First-principles data

C (Fd-3m), B on C's site next to Mg on C's site, charge +1, spin 1, about C3v symmetry; r2SCAN on HSE06 geometries (remark: such values missed their lab check; not corrected for spin contamination); zero-field splitting D (spin-spin part only): 2241 MHz; size of the zero-field splitting E (spin-spin part only): 0.00 MHz
non-crystalline In–Ga–Zn oxide with [In]:[Ga]:[Zn] = 1:1:2, O atom (neighbours Ga at 1.91 Å (which has 4 O), Ga at 1.94 Å (4 O), Zn at 1.95 Å (4 O)), defect-free quenched configuration #6, spectral broadening 1 eV, measured ZnO peak used as the energy calibration standard; r2SCAN with a full core hole (remark: such values missed their lab check; a learned potential made the glass); onset of the O K-edge absorption (where the cross-section reaches 0.25 Mb): 532.48 eV; centroid of the O K-edge absorption (over 528 to 548 eV): 538.47 eV; peak energy of the O K-edge absorption (1st of 4 peaks): 534.4 eV; peak energy of the O K-edge absorption (2nd of 4 peaks): 536.7 eV; peak energy of the O K-edge absorption (3rd of 4 peaks): 538.6 eV; peak energy of the O K-edge absorption (4th of 4 peaks): 542.2 eV
amorphous Ga-Zn oxide (Ga:Zn = 1:5), O atom (bonded to 5 Zn at 1.98 to 2.20 Å), defect-free, quenched sample 7; DFT-r2SCAN (remark: such values missed their lab check; a learned potential made the glass); quadrupole coupling C_Q of ¹⁷O: 2.23 MHz; field-gradient asymmetry η: 0.82
fluorinated monoclinic HfO2(001) surface with 7.6 bridging F atoms per nm², surface Hf atom (bonded to 4 O and 2 F, and to F of the adsorbate; 0.9 Å below the adsorbate-free surface's top heavy atom) beside intact adsorbed SiF4, adsorbate coverage of 0.95 per nm²; r2SCAN ΔSCF on r2SCAN+rVV10 geometries (remark: its lab check passed, but had no case like this; one of several forms of this termination; the surface is metastable, as it has a lower form; its calibration, in a metal, may not carry over; at best metastable, as a reacted form is lower; less sure for a transition metal in a compound); core-level Hf 4f7/2 binding energy (from the vacuum level of the adsorbate-free surface, calibrated to one measured line): 22.96 eV
Ru(0001), with a quarter layer of O in hcp hollows (2×2), band of the C-H stretch of CH3 bonded to N (the 2nd highest in wavenumber of 3 such; one mode per cell) at the reacting site after the step Ti(NMe2)4 → Ti(NMe2)3* + NMe2*, 1.0 nm² cell; DFT-PBEsol (remark: the product may have lower forms); mean length of the stretching bonds: 1.137 Å
bare α-Al2O3(1-102) slab, ordered monolayer of the thiol C18H38S (R-SH → RS* + H*, R = octadecyl, H* on a surface anion); r2SCAN+rVV10 on rev-vdW-DF2 geometries (remark: not checked against measurements; a small difference, which magnifies errors); reaction energy per added molecule (on going from 2.74 to 4.11 per nm², negative if favourable): -3.6 eV
monoclinic gallia, Tc-on-Ga substitution, charge +3, spin 1/2, on the Ga site with 4 O at a mean 1.84 Å, about Cs symmetry, nucleus: Tc with 4 O at 1.73 to 1.76 Å, part of the defect and with the most spin; PBEsol on HSE06 geometries (remark: not checked against measurements); quadrupole coupling eQVzz/h of ⁹⁹Tc: -18.8 MHz
HfZrO4 (hafnium zirconate) (P-1), potassium substituting for zirconium (K_{Zr}), ordered alloy, at the chemical-potential limit that minimizes the defect formation energy, μ_K = -2.19 eV and μ_Zr = -9.04 eV referenced to the elements; r2SCAN with HSE06 band edges + a polaron self-interaction correction (remark: not checked against measurements); formation energy with Fermi level at valence band top (charge -2): 8.56 eV
SiHI2 adsorbed on Si-terminated CoSi2(111) precovered with 3.4 (EtCp) per nm², periodic surface cell of 1.49 square nanometres; rev-vdW-DF2 (remark: the layer has a lower arrangement that the search missed); shortest bond from adsorbate Si to surface Co: 2.23 Å; shortest bond from adsorbate Si to surface Si: 2.87 Å; longest I-Si bond length within the adsorbate: 2.59 Å; Si-H bond length within the adsorbate: 1.50 Å
aqueous cleavage of the Si-Si bond of Si(OH)-Si at a corner of a ten-atom cage cut from silicon and capped with H, as on a (111) face (a cluster model of silicon) by HF with H3O⁺, with 3 extra water molecules treated explicitly, 1 mol L⁻¹ preassembled etchant, via an associative pathway; ωB97M-V/SMD//B3LYP-D4 (remark: this method missed its lab check; the change with temperature is unreliable; a lower path may exist); Gibbs energy barrier at 80 °C (largest rise from the reactants or any minimum reached first): 120.5 kJ/mol; log10 of the Eyring rate per bond in s⁻¹ (80 °C, 1 mol/L of preassociated etchant): -5.0
substitutional Pt on the Ta site in amorphous TaB2, averaged over sites; PBEsol on r2SCAN geometries (remark: not checked against measurements; a learned potential made the glass); substitution energy (against bulk Pt and bulk Ta): 1.87 eV
Pt(111) with one fcc-bound O atom per four top-layer Pt atoms (2×2 periodicity), O atom (in C8H10O2Ru; bonded to C; the lower in binding energy of 2 such) of the adsorbed product of the step Ru(dmbd)(CO)3 → Ru(dmbd)(CO)2* + CO* (dmbd = 2,3-dimethylbutadiene), adsorbate coverage of 0.94 per nm²; r2SCAN+rVV10 (remark: the program warned about the relaxation's electronic state; the product may have lower forms); bond length O-C: 1.17 Å; height above the adsorbate-free surface's top heavy atom: 1.7 Å